crystal & system & functional & remark & interatomic distance between bonded O and Si atoms [Å] & oxygen–titanium bond distance to the adsorbate [Å] \\
\hline
α-cristobalite SiO2(101) with 4.9 single silanols per nm² & surface O atom (bonded to Si, and to Ti of the adsorbate; 0.1 Å below the adsorbate-free surface's top heavy atom) beside reacted Ti(NEtMe)4 (turned into C12H33N4Ti (with H from the slab, on O)), coverage 0.61 per nm² & r2SCAN+rVV10 & other products may be lower & 1.59 & 1.99 \\